First-principles data

Calculations on lanthanum yttrium oxide (LaYO3) (P3m1) (ε_biax = -1.2% in the (0001) plane) with DFT-PBE yield a static k value of 23.1. As measured, LaYO3 (Pnma) has a static permittivity of 29 (film, La2O3 and Y2O3 combined 1:1). With LAK, we obtain for Ta3NbC4 (Cmmm) a DOS near E_F (about ±0.2 eV) of 0.300 states/eV per atom. With DFT-HSE06, we obtain for Al2PSb (R3m) a calculated bandgap energy of 1.13 eV. Calculations on vacancy-ordered double perovskite cesium hexabromopalladate(IV) with DFT (LDA) yield a calculated lowest direct bandgap of 0.406 eV. With DFT-r2SCAN, we obtain for Mn3Co6In2Sb (P-3m1) (remark: doubtful: the average over energy may be far from the value at the Fermi level itself, and can even change the other way) a spin polarization ratio near the Fermi energy of -22.18 %. Calculations on W3AlC2 (P63/mmc) with r2SCAN+rVV10 yield a DOS near E_F (about ±0.4 eV) of 0.623 states/eV per atom. Calculations on CuAlC2O6 (R-3) (ε_biax = -1.5% in the (0001) plane) with MACE-MPA-0 (machine-learned potential) (remark: without LO-TO splitting) yield a top zone-centre optical mode of 1370 1/cm. With GLLB-SC, we obtain for WMoTeSe3 (P1) (+2% uniaxial strain along [001]) a reciprocal of the direction-averaged inverse hole effective mass of 1.063 m₀. Calculations on ScGaAl2N4 (Pm) (ε_biax = +0.8% in the (001) plane) with mBJ (remark: doubtful) yield a reciprocal of the direction-averaged inverse hole effective mass of 3.849 m₀. With PW91, we obtain for ZrTi3Si3Ge (Pm) (ε_biax = -1.5% in the (010) plane) a DOS near E_F (about ±0.2 eV) of 0.278 states/eV per atom. With rVV10, we obtain for lead(II) oxide (PbO) (P4/nmm) a C33 of 24.44 GPa and a C44 of 17.42 GPa. With GFN1-xTB (tight binding), we obtain for Sn2Si (Imm2) (external pressure of 4 GPa) an atomic volume of 27.3 Å³ per atom.